DFT results

When hcp Cd(0001) (Cd termination above Cd) is calculated with DFT-r2SCAN, the surface energy is 0.3 J/m². Measurements on Cd (phase not stated) find a mean surface energy of 0.67 J/m² (573 K).
We ran DFT-r2SCAN on NaSr3TaO6(11-20) (R-3c) (2 Sr termination above 2 O) and found that its surface energy is 1.0 J/m².
When UNi2Ge2(101) (I4/mmm) (half a layer of U termination above Ni) is calculated with DFT-r2SCAN, the surface energy is 1.6 J/m².
We ran r2SCAN+U on WOF3(100) (P212121) (F (out of OF) termination above F, F, W, O (out of OF), OF, W, F, F, F, F, W, OF and OF) and found that its surface energy is 0.3 J/m².
When CsNiI3(11-20) (P63/mmc) (I termination above CsNiI) is calculated with r2SCAN+U+rVV10, the surface energy is 0.2 J/m².
When HgAl2Te4(100) (I-4) (Te termination above half a layer of Te and HgAl2) is calculated with r2SCAN+rVV10, the surface energy is 0.5 J/m².
When Li2TaO3(105) (Immm) (Li termination above O) is calculated with DFT-r2SCAN, the surface energy is 1.0 J/m².
We ran r2SCAN+rVV10 on MoTe2(0001) (P-6m2) (Te termination above Mo) and found that its surface energy is 0.1 J/m².
We ran DFT-r2SCAN on C15 LaAl2(111) (half a layer of Al termination above La) and found that its surface energy is 1.1 J/m².
When SrAg2MnV2O8(001) (C2/c) (half a layer of SrO2 termination above V) is calculated with r2SCAN+U, the surface energy is 0.7 J/m².
We ran DFT-r2SCAN on TlAgS(101) (Pnma) (Ag termination above Tl2S) and found that its surface energy is 0.3 J/m².
When the (100) surface of Ca(NH3)2(BH4)2 (Pbcn) (ending in 2 H (out of 3 H) over H, HB (out of NH2B), NH (out of NH2B), H, H (out of 3 H) and Ca) is calculated with r2SCAN+rVV10, the surface energy is 0.3 J/m².